Simulation summary

| Formula | Space group | Functional | me* [m_0] |
|---|---|---|---|
| Rb2CaGeBr6 | Fm-3m | r2SCAN+rVV10 | 0.49 |
| Cs3Na2I3Br2 | I4/mmm | r2SCAN+rVV10 | 0.36 |
| In2S3 | P21/m | r²SCAN | 0.23 |
| orthorhombic Zn(AsF₆)F | #74 | r²SCAN | 0.72 |
| monoclinic TlSc₅S₈ | #12 | r²SCAN | 0.80 |
| CsRb3Ag2As2 | Pm | r2SCAN+rVV10 | 0.40 |
| monoclinic K₃NaV₂Cl₉ | #12 | r2SCAN+U+rVV10 | 12.00 |
| monoclinic SrIrVO₆ | #5 | r²SCAN | 19.00 |